First-principles data

We ran r2SCAN+rVV10 on wurtzite AlN with Ga on 16.7% of the cation sites and La on 16.7% of the cation sites (stress-free, one quasi-random Al32Ga8La8N48 cell, uniform polarization reversal through the layered hexagonal structure) (remark: this method missed its lab check; real films switch at far lower fields) and found that its intrinsic coercive field for forward switching, from the steepest slope of the energy path is 41.6 MV/cm and its backward intrinsic coercive field (maximum-slope estimate from the switching path) is 38.3 MV/cm. We ran r2SCAN + T-matrix and Boltzmann transport on a Mg interstitial in cubic diamond (carbon) (charge -2, no free-carrier scattering, 1e20 defects/cm³, 300 K, relaxation-time approximation) (remark: this method missed its lab check on dopants that give free carriers) and found that its frequency below which phonons contribute 50% of κ<sub>L</sub> is 3.7 THz and its MFP below which phonons contribute 50% of the lattice thermal conductivity is 2500 nm. When the second intermediate in the aqueous cleavage of the Si-O bond of Si(OH)3-OAs(OH)2 (a cluster model of arsenic-doped oxide) by HF with H3PO4 (3 further explicit waters, etchant at 1 mol/L, its parts already together, associative path; at this point: adduct) is calculated with B3LYP-D4/C-PCM, the r(Si–O_leaving) is 1.853 Å, the interatomic distance between Si and F in the new bond is 1.708 Å and the entering group–reaction centre–leaving group bond angle is 179 degrees. We ran rev-vdW-DF2 on the dissociation of adsorbed Mo(CH<sub>2</sub>CHCHCH<sub>2</sub>)<sub>3</sub> into adsorbed Mo(CH<sub>2</sub>CHCHCH<sub>2</sub>)<sub>2</sub>(CH<sub>2</sub>CHCCH<sub>2</sub>) and H on NH-precovered Mo(110) (9.1 NH per nm²) (1.75 nm² cell) (remark: this method missed its lab check on clean surfaces' barriers; the layer has a lower arrangement that the search missed; it binds differently on the clean surface) and found that its transition-state destabilisation relative to the clean surface, both energies referenced to the gas (positive = less stable) is 4.80 eV. When the (111) surface of BeTe [F-43m] (19.6 Å slab, with a stepped cut in a cell of 8.01 × 8.01 Å at 60°, on one of the slab's two faces, for the Te atom 0.83 Å below the outermost atom) is calculated with DFT (r2SCAN) (remark: may depend on the slab's thickness), the QTAIM atomic charge is -1.50 e and the shortest Te-Be interatomic distance is 2.394 Å. When AlAs (F-43m) with Si on 6.25% of the As sites (1.4×10²¹ cm⁻³) (periodic array of neutral dopants, at the undoped r2SCAN lattice, no spin-orbit coupling) is calculated with HSE06 on r2SCAN geometries (remark: not checked against measurements; the mass is rough, as the band is strongly mixed), the Fermi-surface band velocity as a fraction of the undoped band's, corrected for folding by the dopant superlattice is 1.04. We ran RPBE//rev-vdW-DF2 on the reaction Ir(hfac)(CO)<sub>2</sub>* → Ir(CF<sub>3</sub>C(O)CC(CF<sub>3</sub>)O)(CO)<sub>2</sub>* + H* on Ir(111) precovered with 15.5 Zn per nm² (1.61 nm² cell, hfac: hexafluoroacetylacetonate) (remark: it binds differently on the clean surface) and found that its transition-state destabilisation relative to the clean surface, both energies referenced to the gas (positive = less stable) is 2.52 eV. When the recoil ejection of F from the surface of rearranged form of fluorinated rutile TiO2(110), with terminal F and bridging F (kick along the outward normal to the F atom, which has 1 F-Ti bond to the surface and is outermost, 1.15 nm² cell at 0 K, one trajectory after a recoil of 6.419 eV) is calculated with r2SCAN molecular dynamics, the magnetic moment from the spin density inside the F's atomic spheres at a simulation time of 7.01 fs is 0.00 Bohr magnetons, the magnetic moment from the spin density inside the F's atomic spheres at a simulation time of 15.67 fs is 0.00 Bohr magnetons, the magnetic moment from the spin density inside the F's atomic spheres at a simulation time of 26.98 fs is 0.25 Bohr magnetons, the magnetic moment from the spin density inside the F's atomic spheres at a simulation time of 38.99 fs is 0.40 Bohr magnetons and the magnetic moment from the spin density inside the F's atomic spheres at a simulation time of 56.27 fs is 0.52 Bohr magnetons. When an ordered monolayer of the thiol C8H18S (R-SH → RS* + ½ H2, R = octyl) on bare WC(0001), ending in W (3.9 molecules per nm², 2 per cell) is calculated with BEEF-vdW on rev-vdW-DF2 geometries (remark: this kind of calculation missed its lab check; such changes were mostly too negative), the work-function modification Δϕ due to the coating is -2.10 eV. We ran transition-state theory with Eckart tunneling on CCSD(T)//ωB97X-D3(BJ) on SiHCl<sub>2</sub>CH<sub>3</sub> + Al(CH<sub>3</sub>)<sub>3</sub> → SiCl<sub>2</sub>(CH<sub>3</sub>)<sub>2</sub> + AlH(CH<sub>3</sub>)<sub>2</sub> (gas-phase ligand exchange) (remark: not checked against measurements) and found that its common logarithm of the high-pressure limiting rate coefficient in cm³ molecule⁻¹ s⁻¹ at 100 °C is -28.7, its common logarithm of the high-pressure limiting rate coefficient in cm³ molecule⁻¹ s⁻¹ at 200 °C is -25.9, its common logarithm of the high-pressure limiting rate coefficient in cm³ molecule⁻¹ s⁻¹ at 300 °C is -24.1 and its common logarithm of the high-pressure limiting rate coefficient in cm³ molecule⁻¹ s⁻¹ at 400 °C is -22.8. When an Os atom occupying a Ti lattice site in tetragonal strontium titanate [I4/mcm] (net spin 2 μB at charge 0 and 1 μB at charge -1) is calculated with DD-r2SCAN (remark: the carrier changes its orbital on the way; depends on the cell's size; may include a distortion of the host itself; from an extrapolated curve; such barriers missed their lab check, and real ones can be far lower), the classical hole trapping barrier from configuration-coordinate potential energy curves, defect charge -1 before capture is 2.19 eV. We ran LAK on r2SCAN geometries on an O atom (bonded to 1 In and 2 Ga; 3.46 Å from the defect) at interstitial H (charge -1; as a hydroxyl; nearest metals Ga at 2.5 Å, Ga at 2.6 Å, In at 2.8 Å, Ga at 2.8 Å and Ga at 3.6 Å) in amorphous multicomponent oxide with In, Ga and Zn cations in a mole ratio of 1:4:1 (remark: such values missed their lab check; a learned potential made the glass; metals trap two of the electrons, and in HSE06 such forms are almost never as stable as charge +1) and found that its ¹⁷O quadrupole coupling constant (C_Q) is 4.18 MHz. When the band of the Hf-O stretch of OH bonded to Hf (the highest in wavenumber of 3 such; one mode per cell) at the reacting site before the step Hf-O-H* + AlMe3 → Hf-O-AlMe2* + CH4 (earlier: HfCl4 binds at O-H and loses Cl as HCl, then H2O replaces the grafted group's Cl with OH, releasing HCl (three times)) on α-cristobalite SiO<sub>2</sub>(101) with a single-silanol density of 4.9 nm⁻² (1.6 nm² cell) is calculated with r2SCAN+rVV10 (remark: not checked against measurements; less sure, as it couples to atoms that were held), the out-of-plane IR intensity per cell is 96 km/mol. When the reaction tmeda* → CH3N(CH2)CH2CH2N(CH3)CH3* + H* on Al-terminated NiAl(100) (tmeda: tetramethylethylenediamine) is calculated with harmonic transition-state theory on optB88-vdW//rev-vdW-DF2 (remark: the same calculation in rev-vdW-DF2 missed its lab check on barriers), the log₁₀ of the forward rate constant k<sub>f</sub> (s⁻¹) at 200 °C is 1.7, the log₁₀ of the forward rate constant k<sub>f</sub> (s⁻¹) at 300 °C is 3.6, the log₁₀ of the forward rate constant k<sub>f</sub> (s⁻¹) at 400 °C is 5.1, the log10 of the reverse rate coefficient in s⁻¹ per surface site at 300 °C, for unit coverages of the reacting species is -4.0 and the log10 of the reaction probability per gas-surface collision at 300 °C is -0.6. When the reaction SiH<sub>3</sub>CH<sub>3</sub>* → CH<sub>3</sub>* + SiH<sub>3</sub>* on Si-terminated CoSi<sub>2</sub>(111) precovered with 6.3 CH<sub>2</sub>CHCH<sub>2</sub> per nm² (1.12 nm² cell) is calculated with harmonic transition-state theory on RPBE//rev-vdW-DF2 (remark: the surface itself rearranges; the layer rearranges into a higher form than its reference, and a lower one may exist; the barrier may be too high, as the path starts above the reactants' lowest state; a structure isn't fully relaxed; the search may have missed a lower arrangement of the layer; the barrier may be too low, as DFT didn't follow the whole path), the log10 of the reverse rate coefficient in s⁻¹ per surface site at 300 °C, for unit coverages of the reacting species is -9.0. We ran DFT (r2SCAN) on an O atom (of a hydroxyl; neighbours Ga at 1.85 Å (which has 4 O), In at 2.27 Å (6 O), In at 2.40 Å (6 O); H at 0.977 Å; 0.98 Å from the defect) at interstitial H (charge -1; as a hydroxyl; nearest metals Ga at 2.3 Å, In at 2.6 Å, In at 2.8 Å, Ga at 3.0 Å and In at 3.3 Å) in amorphous In-Ga-O with In:Ga = 3:1 (remark: not checked against measurements; a learned potential made the glass; the structure isn't a minimum in HSE06; it may ionize in a larger cell; metals trap two of the electrons, and in HSE06 such forms are almost never as stable as charge +1; includes a lasting rearrangement of the glass; without the cell's charged background, about 0.2 eV higher per unit of positive charge; with the core hole its sign may differ) and found that its initial-state oxygen 1s core-electron binding energy minus its mean value in the film without defects is 1.12 eV and its initial-state chemical shift of the O 1s XPS binding energy from the same atom's defect-free value is 0.87 eV. When a Si dangling bond (backed by two Si and one Ge, a model of the Pb1 centre) near the interface of SiO<sub>2</sub> on fully strained Si<sub>0.5</sub>Ge<sub>0.5</sub>(001) (a<sub>∥</sub> = a_Si) (1.0 Å into the Si0.5Ge0.5 from interface 1, total charge 0, reaction: Si• + HF → Si-F + H) is calculated with RPBE (remark: one path at one site in one model; a route with other bond changes is lower; the released atom ends up bonded, not free; not checked against measurements), the E<sub>a</sub>,fwd is 1.80 eV and the reverse barrier is 1.45 eV. When a surface O atom (bonded to H and 2 Hf; 0.6 Å below the adsorbate-free surface's top heavy atom) beside the adsorbed product of the step O-H* + Zr(NMe2)4 → O-Zr(NMe2)3* + HNMe2 on hydroxylated monoclinic HfO2(-111), with 2.3 terminal OH, 2.3 bridging OH and 2.3 H2O per nm² (coverage 0.76 per nm²) is calculated with r2SCAN ΔSCF on r2SCAN+rVV10 geometries (remark: its lab check passed, but had no case like this; the product may have lower forms), the O 1s core-level binding energy (CLBE, from the surface's pre-adsorption vacuum level, aligned to one measured peak) is 535.83 eV, the oxygen 1s core-electron binding energy shift (ΔCEBE) from the same level in the substrate is 1.09 eV, the initial-state contribution to the O 1s core-level shift relative to the substrate peak is 0.32 eV and the O 1s XPS shift due to final-state effects, measured from the substrate's own peak is 0.77 eV. When the reaction Si2H6* → 2 SiH3* on Rh(111) precovered with 1.3 hfac per nm² (1.57 nm² cell, hfac: hexafluoroacetylacetonate) is calculated with rev-vdW-DF2 (remark: this method missed its lab check on clean surfaces' barriers; it may split as it lands; the path may rise further; only an estimate, as no saddle converged; further bonds break past the saddle), the activation barrier relative to the adsorbed reactant is 0.10 eV. When gallium on the arsenic site near the Al<sub>2</sub>O<sub>3</sub>/GaAs(001) interface (As-terminated GaAs) (1.5 Å into the GaAs from interface 2, the lower As-terminated (001) face of GaAs against Al2O3, at a site bonded to 1 Al + 1 As + 2 Ga) is calculated with hybrid DFT (HSE06) (remark: one site in one model; this method missed its lab check), the isotropic Ga-69 hyperfine coupling constant of the atom with the largest spin density, charge state -1 is 62.8 MHz. When the reaction Ga(CH3)3(g) → Ga(CH3)2* + CH3* (dissociative adsorption; Ga(CH3)2 goes to the N atom and CH3 to the Ga atom) at two bonded surface atoms (bare Ga and bare N) on clean GaN(10-10) surface with one substitutional magnesium atom at the nearest like top-layer site not directly bonded to the reacting site (1.32 nm² cell) is calculated with rev-vdW-DF2//r2SCAN+rVV10 (remark: not checked against measurements), the pre-reaction adsorption energy, negative when bound is -1.53 eV and the energy of reaction, from isolated reactants to product is -2.15 eV. We ran ωB97M-V/SMD//B3LYP-D4 with no outer waters on the aqueous conversion of [Al(C2H4NO2)3] (octahedral, singlet, ligand bound by 3 amine N and 3 carboxyl O) to [Al(C2H4NO2)2(C2H5NO2)(OH)] (octahedral, singlet, ligand bound by 2 amine N and 3 carboxyl O, protonated at amine N) (balanced by liquid water; ligand, in any protonation state: glycinate) (remark: not checked against measurements) and found that its standard Gibbs free energy change at 25 °C is 27.2 kJ/mol. When decohesion at a (111) layer of ruthenium atoms substituting for copper in Cu (copper) [Fm-3m] (18.09 Ru per nm² or 1 per primitive cell of the plane, neutral cell, cut between atomic planes 2.06 Å apart) is calculated with r2SCAN+rVV10 on r2SCAN geometries (remark: not checked against measurements), the relaxed work of separation W<sub>sep</sub> (both surfaces combined) is 4.32 J/m2. We ran DD-PBE0 on HSE06 geometries on the H–H complex (H<sub>i</sub>–H<sub>i</sub>) in cubic yttrium oxide [Ia-3] (charge -1, spin 1/2, about C3 symmetry, nucleus: O with 4 Y at 2.26 to 2.35 Å and 1 H at 2.40 Å, 2.4 Å from the atom with the most spin, mean of 3 alike) (remark: this charge is never the stable one) and found that its ¹⁷O Fermi contact term is -21.4 MHz, its ¹⁷O anisotropic HFCC A<sub>aniso</sub> (A∥ = A<sub>iso</sub> + 2A_aniso) is -13.0 MHz, its ¹⁷O quadrupole coupling constant is -1.15 MHz and its net spin within the atom's Voronoi cell is 0.074 electrons. When the aqueous conversion of [Ge(C7H5O3)(OH)3(H2O)] (trigonal bipyramidal, singlet, ligand bound by 1 carboxyl O, protonated at phenolic O) to [Ge(C7H4O3)(OH)2(H2O)] (trigonal bipyramidal, singlet, ligand bound by 1 carboxyl O and 1 phenolic O) (balanced by liquid water; ligand, in any protonation state: salicylate) is calculated with LC-ωPBE-D3(BJ)/SMD//B3LYP-D4 with no outer waters (remark: not checked against measurements), the standard Gibbs free energy change at 25 °C is -6.9 kJ/mol. When the V_Ti–S complex in TiSi<sub>2</sub> (titanium disilicide) [Cmcm] (S next to 8 Si) is calculated with DFT (r2SCAN), the partial charge on sulfur from Bader analysis is -1.60 e and the Bader atomic volume of sulfur is 18.5 Å^3. When an In atom (neighbours O at 2.15, 2.20, 2.26, 2.32 and 2.38 Å; H at 1.80 Å; nearest metal In at 3.33 Å; 1.8 Å from the defect) at an O vacancy holding one H (charge +1; as H on metal; the missing O was bonded to 4 In; nearest metals In at 2.0 Å, In at 2.4 Å, In at 2.5 Å, In at 2.6 Å and In at 3.4 Å) in amorphous In2O3 is calculated with HSE06 ΔSCF on r2SCAN geometries (remark: not checked against measurements; a learned potential made the glass; without the cell's charged background, about 0.2 eV higher per unit of positive charge), the In 3d BE shift vs. mean In BE of the defect-free film is 0.07 eV. We ran LAK with a full core hole on r2SCAN geometries on an O atom (neighbours Ga at 1.89 Å (which has 4 O), Ga at 1.90 Å (4 O), Ga at 2.02 Å (5 O), Ga at 2.05 Å (5 O); 3.69 Å from the defect) at an O vacancy (charge +2; the missing O was bonded to 3 Ga; nearest metals Ga at 1.8 Å, Ga at 1.9 Å, Ga at 2.6 Å, Ga at 3.2 Å and Ga at 3.3 Å) in amorphous Ga-Zn-O with Ga:Zn = 5:1 (1 eV broadening, energy scale calibrated to ZnO's measured peak) (remark: such values missed their lab check; a learned potential made the glass; includes a lasting rearrangement of the glass) and found that its rising-edge energy at 0.25 Mb in the O K-edge absorption spectrum is 533.53 eV, its center of gravity of the O K-edge absorption from 528 to 548 eV is 538.93 eV, its O K-edge XAS peak position (1st of 3 peaks) is 536.0 eV, its energy of the 2nd of 3 peaks in the O K-edge XANES is 537.9 eV and its photon energy at the 3rd of 3 O K-edge absorption maxima is 540.3 eV. We ran HSE06 ΔSCF on r2SCAN+rVV10 geometries on an F atom (bonded to Hf; one of 2 alike) of intact adsorbed HfF4 on hydroxyl-covered monoclinic ZrO<sub>2</sub>(-111) with a bridging OH density of 4.5 × 10¹⁴ cm⁻² (coverage 0.75 per nm²) (remark: its lab check passed, but had no case like this; a bond of the surface opens) and found that its F 1s core-level binding energy (CLBE, from the surface's pre-adsorption vacuum level, aligned to one measured peak) is 689.52 eV. When layered-hexagonal AlN (constrained flat) with O at a 6.25% anion-site fraction and cation vacancies at a 2.08% cation-site fraction for charge balance (clamped to the wurtzite phase's (0001) plane at 0% biaxial strain, Al47N45O3 cell) is calculated with DFT (LDA) (remark: not checked against measurements), the a lattice parameter is 3.089 Å and the lattice constant c is 4.332 Å. We ran r2SCAN with HSE06 band edges on a Gd atom occupying a Ga lattice site in GaAl<sub>7</sub>N<sub>8</sub> [Cm] (an ordered alloy, with the pure elements as reservoirs) (remark: not converged with the cell's size; the guest's 4f shell is frozen; not checked against measurements) and found that its defect formation energy at mid-gap is 0.11 eV and its ground-state defect charge for E<sub>F</sub> − E<sub>V</sub> = E<sub>g</sub>/2 is 0.00 e. We ran DD-PBE0 on HSE06 geometries on the vacancy–N complex (Va<sub>P</sub>–N<sub>P</sub>) in zinc-blende gallium phosphide (charge 0, spin 1/2, about C1 symmetry, nucleus: Ga with 1 N at 2.06 Å and 2 P at 2.44 to 2.45 Å, with the most spin) (remark: this charge is never the stable one; the isotropic part lacks core polarization) and found that its A<sub>iso</sub>(⁶⁹Ga) is 2188 MHz and its b(⁶⁹Ga) (axial hf term, A∥ = a + 2b) is 62.3 MHz.